Relaxed structures from a DFT study of In on Ge's site at the 90° Shockley partial in Ge (Fd-3m)

They can include metastable forms and reference structures, such as a clean host or a free molecule. Learned potentials proposed many of the starting structures, and made any amorphous part.

The defect in the dipole's cell (Ge575In, charge +1), relaxed in r2SCAN:
576
Lattice="19.6782 -19.7375 0.0104 21.9969 19.7375 -0.0297 0 0 16.0607" pbc="T T T"
Ge 20.506 -16.853 0.016
Ge 22.79 -16.019 0.015
Ge 15.733 -13.565 0.008
Ge 22.693 -13.557 0.01
Ge 18.051 -12.737 0.013
Ge 24.974 -12.694 0.007
Ge 11.005 -10.311 0.012
Ge 18.021 -10.266 0.009
Ge 24.947 -10.249 0.004
Ge 20.343 -9.449 0.008
Ge 20.377 -6.983 0.008
Ge 27.27 -6.992 -0.005
Ge 15.73 -6.161 0.003
Ge 22.701 -6.161 0.004
Ge 29.577 -6.193 0.017
Ge 8.615 -6.148 0.008
Ge 36.339 -3.816 -0.01
Ge 8.531 -3.67 -0.001
Ge 15.834 -3.689 0.004
Ge 22.81 -3.696 0.005
Ge 29.61 -3.748 0.025
Ge 3.834 -2.879 0.021
Ge 18.206 -2.881 0.002
Ge 25.14 -2.872 -0.003
Ge 18.524 -0.426 0.009
Ge 1.132 0.413 0.033
Ge 20.857 0.415 -0.011
Ge 28.161 2.835 -0.011
Ge 35.55 2.825 -0.012
Ge 7.672 2.917 -0.003
Ge 21.149 2.87 0
Ge 14.357 3.017 0.016
Ge 23.493 3.7 -0.002
Ge 37.849 3.701 0.006
Ge 16.659 3.761 0.003
Ge 30.623 6.091 0.036
Ge 16.723 6.199 0.007
Ge 23.611 6.164 -0.001
Ge 32.989 6.916 -0.021
Ge 19.029 7 -0.001
Ge 25.951 6.973 -0.001
Ge 25.986 9.444 -0.003
Ge 12.159 9.458 -0.012
Ge 19.052 9.45 0.004
Ge 14.462 10.249 0.023
Ge 21.355 10.276 -0.005
Ge 28.318 10.26 0.007
Ge 21.32 12.737 -0.007
Ge 28.292 12.738 -0.006
Ge 16.732 13.488 -0.01
Ge 23.625 13.56 -0.01
Ge 23.527 16.023 -0.012
Ge 18.907 16.83 -0.011
Ge 3.495 -0.414 0.083
Ge 7.95 0.447 0.073
Ge 30.531 3.61 0.102
Ge 14.438 12.684 0.055
Ge 31.923 -3.012 0.171
Ge 13.926 0.639 0.275
Ge 32.503 -0.683 0.697
Ge 11.604 0.646 1.305
Ge 34.811 -0.649 1.735
Ge 11.041 2.999 1.842
Ge 12.198 -6.085 1.944
Ge 12.235 -3.58 1.877
Ge 24.337 0.407 1.939
Ge 8.718 7.066 1.94
Ge 17.063 -16.852 2.028
Ge 19.354 -16.014 2.03
Ge 19.233 -13.553 2.018
Ge 26.124 -13.525 2
Ge 14.5 -12.798 2.014
Ge 21.537 -12.731 2.016
Ge 14.5 -10.3 2.008
Ge 21.503 -10.27 2.012
Ge 28.378 -10.247 1.983
Ge 16.838 -9.464 2.018
Ge 30.692 -9.493 2.004
Ge 9.839 -9.441 2.022
Ge 23.807 -9.438 2.013
Ge 30.687 -7.072 2.009
Ge 16.875 -6.983 2.022
Ge 23.836 -6.983 2.011
Ge 9.846 -6.931 2.011
Ge 19.219 -6.17 2.017
Ge 26.146 -6.166 2.004
Ge 5.035 -3.69 2.035
Ge 19.329 -3.701 2.022
Ge 26.24 -3.711 2.007
Ge 35.236 -3.037 2.014
Ge 21.677 -2.876 2.01
Ge 28.552 -2.908 2.042
Ge 7.358 -2.83 2.044
Ge 14.678 -2.818 1.989
Ge 21.968 -0.419 1.992
Ge 28.817 -0.446 1.958
Ge 17.492 0.419 2.04
Ge 39.38 0.417 1.992
Ge 4.265 2.888 2.016
Ge 17.717 2.879 2.015
Ge 24.63 2.865 2.007
Ge 34.16 3.524 1.977
Ge 27.008 3.65 2.005
Ge 20.036 3.7 2.01
Ge 6.511 3.768 1.982
Ge 13.27 3.894 1.996
Ge 34.156 6.047 1.985
Ge 27.123 6.133 2
Ge 20.148 6.16 2.009
Ge 13.298 6.301 2.011
Ge 29.481 6.947 2.044
Ge 15.609 7.03 2.015
Ge 22.466 6.99 2.005
Ge 29.501 9.442 2.023
Ge 15.613 9.46 2.027
Ge 22.503 9.455 2.006
Ge 17.909 10.27 2.012
Ge 24.824 10.277 2.002
Ge 17.872 12.716 2.013
Ge 24.799 12.745 2.002
Ge 20.159 13.55 2.003
Ge 27.119 13.578 2.002
Ge 20.059 16.004 1.995
Ge 22.34 16.844 1.995
Ge 22.024 19.309 2.005
Ge 32.982 -6.298 2.107
Ge 15.178 -0.385 2.087
Ge 4.671 0.434 2.089
Ge 31.681 2.78 2.117
Ge 32.968 -3.876 2.17
Ge 7.083 -0.359 2.197
Ge 31.114 0.356 2.404
Ge 11.742 -0.359 3.607
Ge 35.767 0.35 3.83
Ge 11.13 -2.767 3.911
Ge 38.18 -0.438 3.94
Ge 27.67 0.382 3.937
Ge 9.889 3.851 3.864
Ge 9.872 6.276 3.924
Ge 20.519 -16.848 4.036
Ge 22.799 -16.01 4.035
Ge 15.723 -13.583 4.017
Ge 22.69 -13.556 4.024
Ge 18.044 -12.751 4.022
Ge 24.979 -12.728 4.018
Ge 11.005 -10.308 4.025
Ge 18.02 -10.281 4.02
Ge 24.94 -10.281 4.016
Ge 20.341 -9.46 4.019
Ge 27.234 -9.464 3.999
Ge 13.333 -9.433 4.007
Ge 20.377 -6.995 4.019
Ge 27.238 -7.034 4.009
Ge 13.351 -6.927 3.986
Ge 29.549 -6.303 4.014
Ge 22.697 -6.166 4.016
Ge 8.685 -6.059 4.03
Ge 15.712 -6.133 4.027
Ge 29.576 -3.895 4.026
Ge 22.805 -3.706 4.014
Ge 15.79 -3.65 4.035
Ge 8.672 -3.537 4.024
Ge 3.805 -2.887 4.032
Ge 18.183 -2.866 4.03
Ge 25.126 -2.882 4.009
Ge 3.477 -0.423 4.038
Ge 25.355 -0.424 3.983
Ge 1.154 0.424 4.015
Ge 20.872 0.413 4.035
Ge 28.158 2.817 4.033
Ge 35.479 2.824 3.964
Ge 14.291 2.907 3.981
Ge 21.152 2.871 4.02
Ge 7.623 3.016 4.015
Ge 16.601 3.708 4.016
Ge 23.493 3.698 4.01
Ge 37.807 3.682 3.984
Ge 16.699 6.163 4.021
Ge 23.62 6.168 4.009
Ge 32.996 6.919 4.005
Ge 19.009 6.978 4.013
Ge 25.964 6.983 4.003
Ge 12.161 7.069 4.016
Ge 19.041 9.431 4.015
Ge 12.154 9.49 4.023
Ge 26.003 9.463 4.006
Ge 14.47 10.235 4.046
Ge 21.343 10.267 4.013
Ge 28.338 10.306 4.018
Ge 21.31 12.727 4.011
Ge 28.337 12.799 4.009
Ge 16.726 13.514 4.031
Ge 23.613 13.551 4.006
Ge 23.507 16.01 4.002
Ge 18.908 16.844 4.001
Ge 36.342 -3.78 4.05
Ge 18.502 -0.411 4.088
Ge 14.034 0.444 4.065
Ge 30.639 6.08 4.074
Ge 14.455 12.658 4.082
Ge 31.808 -3.003 4.181
Ge 30.609 3.571 4.157
Ge 8.048 0.627 4.3
Ge 31.245 -0.647 4.712
Ge 10.358 0.636 5.341
Ge 28.922 -0.639 5.75
Ge 39.354 0.41 5.944
Ge 10.922 2.978 5.872
Ge 17.013 -16.862 6.03
Ge 19.32 -16.028 6.036
Ge 19.22 -13.565 6.034
Ge 26.123 -13.509 6.04
Ge 14.549 -12.745 6.026
Ge 21.527 -12.742 6.032
Ge 14.524 -10.265 6.013
Ge 21.491 -10.282 6.03
Ge 28.386 -10.256 6.002
Ge 23.796 -9.457 6.022
Ge 30.687 -9.46 6.038
Ge 9.838 -9.447 6.035
Ge 16.857 -9.448 6.025
Ge 16.89 -6.977 6.023
Ge 23.818 -7.007 6.025
Ge 30.682 -7.038 6.045
Ge 9.845 -6.941 6.034
Ge 19.231 -6.168 6.024
Ge 26.124 -6.202 6.017
Ge 12.192 -6.094 6.009
Ge 26.186 -3.764 6.021
Ge 5.017 -3.705 6.029
Ge 19.344 -3.704 6.025
Ge 12.221 -3.59 5.985
Ge 28.489 -3.018 6.008
Ge 21.69 -2.875 6.023
Ge 35.176 -2.922 6.03
Ge 7.322 -2.824 6.021
Ge 21.989 -0.421 6.035
Ge 34.899 -0.45 5.956
Ge 24.323 0.421 6.014
Ge 4.277 2.9 6.029
Ge 17.695 2.872 6.028
Ge 24.628 2.877 6.021
Ge 13.231 3.74 5.998
Ge 20.021 3.694 6.019
Ge 27.001 3.684 6.017
Ge 34.314 3.659 6.018
Ge 6.527 3.792 6.044
Ge 34.225 6.138 6.011
Ge 13.267 6.187 6.009
Ge 20.142 6.157 6.021
Ge 27.111 6.157 6.019
Ge 8.733 7.047 5.958
Ge 15.576 6.982 6.031
Ge 22.464 6.983 6.015
Ge 29.466 6.964 6.049
Ge 15.598 9.423 6.048
Ge 22.5 9.448 6.017
Ge 29.497 9.454 6.027
Ge 17.9 10.24 6.024
Ge 24.821 10.267 6.013
Ge 17.875 12.685 6.022
Ge 24.792 12.735 6.011
Ge 20.154 13.552 6.017
Ge 27.108 13.569 6.011
Ge 20.061 16.014 6.012
Ge 22.345 16.849 6.01
Ge 22.04 19.319 5.985
Ge 32.983 -6.265 6.09
Ge 32.956 -3.841 6.145
Ge 14.633 -2.818 6.068
Ge 6.804 -0.387 6.13
Ge 4.503 0.43 6.07
Ge 17.318 0.425 6.097
Ge 31.985 2.802 6.13
Ge 14.894 -0.349 6.204
Ge 32.618 0.388 6.435
Ge 10.228 -0.392 7.621
Ge 10.854 -2.805 7.918
Ge 27.954 0.347 7.856
Ge 36.043 0.381 7.931
Ge 9.891 3.839 7.913
Ge 20.512 -16.852 8.04
Ge 22.794 -16.017 8.041
Ge 15.731 -13.565 8.042
Ge 22.694 -13.556 8.039
Ge 18.05 -12.737 8.042
Ge 24.975 -12.692 8.037
Ge 11.007 -10.299 8.045
Ge 18.019 -10.267 8.039
Ge 24.949 -10.247 8.034
Ge 13.343 -9.456 8.024
Ge 20.342 -9.45 8.037
Ge 27.251 -9.43 8.009
Ge 13.377 -6.967 8.001
Ge 20.375 -6.984 8.038
Ge 27.272 -6.988 8.025
Ge 15.73 -6.16 8.033
Ge 22.7 -6.162 8.034
Ge 29.58 -6.187 8.048
Ge 8.615 -6.146 8.039
Ge 36.326 -3.795 8.014
Ge 8.531 -3.67 8.03
Ge 15.835 -3.689 8.034
Ge 22.809 -3.698 8.035
Ge 18.206 -2.881 8.033
Ge 25.14 -2.875 8.026
Ge 18.523 -0.427 8.04
Ge 25.527 -0.429 7.959
Ge 38.346 -0.433 7.988
Ge 20.856 0.414 8.019
Ge 28.201 2.818 7.983
Ge 35.516 2.821 8.039
Ge 7.674 2.917 8.028
Ge 21.14 2.87 8.026
Ge 14.355 3.018 8.047
Ge 30.62 3.583 8.046
Ge 23.479 3.702 8.019
Ge 37.825 3.703 8.025
Ge 16.656 3.761 8.036
Ge 30.646 6.09 8.04
Ge 16.723 6.198 8.039
Ge 23.608 6.166 8.026
Ge 9.864 6.263 7.967
Ge 32.997 6.931 8.019
Ge 12.164 7.036 8.011
Ge 19.028 7 8.03
Ge 25.948 6.978 8.025
Ge 19.052 9.45 8.034
Ge 25.983 9.448 8.024
Ge 12.159 9.46 8.019
Ge 21.354 10.278 8.025
Ge 28.313 10.273 8.03
Ge 21.32 12.738 8.023
Ge 28.289 12.748 8.021
Ge 16.725 13.504 8.017
Ge 23.624 13.561 8.021
Ge 23.527 16.024 8.018
Ge 18.9 16.833 8.017
Ge 29.615 -3.74 8.057
Ge 3.833 -2.877 8.053
Ge 3.495 -0.413 8.114
Ge 1.133 0.415 8.062
Ge 7.95 0.447 8.104
Ge 14.462 10.249 8.053
Ge 14.437 12.683 8.085
Ge 31.925 -2.976 8.185
Ge 13.926 0.639 8.306
Ge 32.489 -0.631 8.723
Ge 11.604 0.646 9.336
Ge 34.803 -0.631 9.766
Ge 12.235 -3.579 9.907
Ge 11.04 2.999 9.874
Ge 17.067 -16.851 10.04
Ge 19.357 -16.013 10.047
Ge 19.233 -13.553 10.047
Ge 26.124 -13.524 10.03
Ge 14.501 -12.796 10.048
Ge 21.537 -12.73 10.045
Ge 14.5 -10.298 10.04
Ge 21.503 -10.269 10.041
Ge 28.378 -10.246 10.013
Ge 16.838 -9.463 10.049
Ge 30.692 -9.491 10.035
Ge 23.807 -9.437 10.042
Ge 30.684 -7.069 10.041
Ge 23.837 -6.983 10.041
Ge 9.846 -6.929 10.043
Ge 19.219 -6.17 10.047
Ge 26.146 -6.165 10.034
Ge 12.198 -6.084 9.974
Ge 26.24 -3.71 10.037
Ge 35.226 -3.024 10.044
Ge 21.678 -2.876 10.04
Ge 14.678 -2.818 10.019
Ge 21.971 -0.419 10.021
Ge 28.821 -0.445 9.994
Ge 24.341 0.407 9.967
Ge 39.375 0.418 10.018
Ge 4.265 2.888 10.046
Ge 17.716 2.878 10.046
Ge 24.632 2.865 10.009
Ge 34.163 3.528 10.04
Ge 20.036 3.7 10.04
Ge 27.009 3.653 9.997
Ge 6.511 3.769 10.011
Ge 13.269 3.894 10.028
Ge 27.122 6.136 10.019
Ge 34.157 6.051 10.024
Ge 20.148 6.159 10.038
Ge 13.299 6.301 10.042
Ge 15.609 7.03 10.046
Ge 22.466 6.99 10.035
Ge 29.479 6.954 10.049
Ge 8.718 7.067 9.97
Ge 29.5 9.447 10.03
Ge 22.503 9.455 10.035
Ge 17.909 10.271 10.039
Ge 24.824 10.277 10.032
Ge 17.871 12.717 10.036
Ge 24.799 12.746 10.031
Ge 20.158 13.551 10.032
Ge 27.119 13.578 10.033
Ge 20.057 16.006 10.023
Ge 22.338 16.844 10.023
Ge 22.021 19.309 10.032
Ge 9.839 -9.439 10.055
Ge 16.875 -6.982 10.052
Ge 32.978 -6.287 10.129
Ge 5.035 -3.69 10.066
Ge 19.33 -3.7 10.052
Ge 28.552 -2.907 10.074
Ge 7.358 -2.83 10.074
Ge 15.178 -0.385 10.117
Ge 4.67 0.434 10.119
Ge 17.491 0.419 10.07
Ge 31.681 2.784 10.121
Ge 15.613 9.461 10.058
Ge 32.959 -3.864 10.187
Ge 7.083 -0.359 10.228
Ge 31.112 0.362 10.465
Ge 11.741 -0.359 11.638
Ge 11.13 -2.768 11.941
Ge 35.769 0.351 11.875
Ge 9.887 3.852 11.895
Ge 24.978 -12.728 12.048
Ge 24.939 -10.281 12.046
Ge 20.344 -9.458 12.049
Ge 27.233 -9.465 12.029
Ge 13.331 -9.432 12.039
Ge 20.379 -6.992 12.049
Ge 27.234 -7.035 12.041
Ge 13.351 -6.926 12.016
Ge 29.545 -6.304 12.047
Ge 22.699 -6.164 12.047
Ge 22.807 -3.704 12.044
Ge 25.127 -2.879 12.039
Ge 25.361 -0.42 12.014
Ge 38.179 -0.439 11.967
Ge 1.151 0.423 12.043
Ge 27.674 0.393 11.967
Ge 28.121 2.838 12.025
Ge 35.527 2.834 12.005
Ge 14.292 2.907 12.013
Ge 21.162 2.87 12.044
Ge 7.62 3.016 12.046
Ge 16.603 3.707 12.048
Ge 23.507 3.696 12.031
Ge 37.84 3.684 11.999
Ge 23.622 6.166 12.036
Ge 9.872 6.277 11.955
Ge 32.989 6.91 12.044
Ge 19.01 6.977 12.043
Ge 25.966 6.98 12.029
Ge 12.161 7.069 12.046
Ge 19.042 9.431 12.042
Ge 26.004 9.46 12.033
Ge 21.344 10.265 12.043
Ge 28.342 10.294 12.042
Ge 21.311 12.726 12.04
Ge 28.339 12.791 12.036
Ge 23.614 13.55 12.036
Ge 23.507 16.01 12.031
Ge 18.909 16.843 12.029
Ge 20.515 -16.849 12.061
Ge 22.796 -16.011 12.063
Ge 15.727 -13.58 12.05
Ge 22.688 -13.556 12.054
Ge 18.047 -12.748 12.052
Ge 11.004 -10.315 12.058
Ge 18.022 -10.278 12.051
Ge 8.684 -6.06 12.061
Ge 15.712 -6.133 12.057
Ge 29.571 -3.896 12.059
Ge 36.346 -3.79 12.069
Ge 15.79 -3.649 12.066
Ge 8.671 -3.538 12.055
Ge 3.805 -2.889 12.063
Ge 18.183 -2.866 12.06
Ge 3.476 -0.423 12.068
Ge 18.503 -0.411 12.118
Ge 14.034 0.443 12.096
Ge 20.874 0.412 12.064
Ge 30.515 3.619 12.09
Ge 30.614 6.098 12.072
Ge 16.7 6.163 12.051
Ge 12.154 9.49 12.053
Ge 14.469 10.241 12.073
Ge 14.451 12.666 12.107
Ge 16.729 13.506 12.053
Ge 31.805 -3.013 12.199
Ge 8.047 0.627 12.33
Ge 31.281 -0.661 12.768
Ge 10.358 0.636 13.371
Ge 28.94 -0.617 13.785
Ge 10.922 2.978 13.902
Ge 28.385 -10.256 14.032
Ge 14.535 -10.248 14.043
Ge 26.125 -6.198 14.049
Ge 12.191 -6.095 14.04
Ge 12.221 -3.591 14.015
Ge 28.492 -3 14.039
Ge 34.929 -0.508 13.994
Ge 24.323 0.424 14.043
Ge 39.355 0.406 13.976
Ge 24.632 2.879 14.05
Ge 13.231 3.74 14.029
Ge 20.032 3.692 14.048
Ge 27 3.686 14.046
Ge 34.393 3.669 14.032
Ge 34.253 6.135 14.04
Ge 13.267 6.187 14.038
Ge 27.109 6.157 14.049
Ge 8.732 7.047 13.989
Ge 22.468 6.979 14.045
Ge 22.503 9.445 14.047
Ge 24.825 10.263 14.044
Ge 17.877 12.682 14.049
Ge 24.793 12.732 14.041
Ge 20.156 13.55 14.046
Ge 27.111 13.56 14.042
Ge 20.062 16.012 14.042
Ge 22.346 16.848 14.04
Ge 22.039 19.318 14.014
Ge 17.02 -16.863 14.061
Ge 19.325 -16.031 14.067
Ge 19.22 -13.565 14.064
Ge 26.122 -13.509 14.07
Ge 14.558 -12.723 14.056
Ge 21.527 -12.743 14.063
Ge 21.491 -10.281 14.06
Ge 9.836 -9.451 14.065
Ge 23.796 -9.456 14.053
Ge 30.688 -9.461 14.069
Ge 16.865 -9.438 14.056
Ge 16.895 -6.968 14.054
Ge 23.819 -7.004 14.056
Ge 30.684 -7.038 14.075
Ge 9.844 -6.944 14.064
Ge 32.984 -6.263 14.119
Ge 19.235 -6.164 14.055
Ge 26.191 -3.758 14.052
Ge 5.018 -3.711 14.06
Ge 19.346 -3.7 14.055
Ge 35.2 -2.962 14.062
Ge 21.692 -2.873 14.053
Ge 7.321 -2.825 14.051
Ge 14.632 -2.819 14.098
Ge 21.99 -0.419 14.064
Ge 4.502 0.43 14.1
Ge 17.319 0.424 14.127
In 31.939 2.805 14.135
Ge 4.271 2.9 14.06
Ge 17.703 2.872 14.058
Ge 6.523 3.791 14.075
Ge 20.145 6.157 14.051
Ge 15.575 6.984 14.06
Ge 29.466 6.956 14.079
Ge 15.597 9.426 14.076
Ge 29.497 9.445 14.058
Ge 17.901 10.237 14.052
Ge 32.957 -3.837 14.172
Ge 6.803 -0.386 14.161
Ge 14.894 -0.35 14.234
Ge 32.694 0.313 14.496
Ge 10.228 -0.392 15.651
Ge 10.854 -2.806 15.948
Ge 27.947 0.361 15.889
Ge 9.889 3.839 15.943
Ge 27.25 -9.433 16.04
Ge 13.376 -6.968 16.031
Ge 25.525 -0.425 15.991
Ge 38.352 -0.438 16.024
Ge 36.052 0.374 15.963
Ge 9.864 6.262 15.997
Ge 12.164 7.035 16.041
Ge 13.341 -9.459 16.053
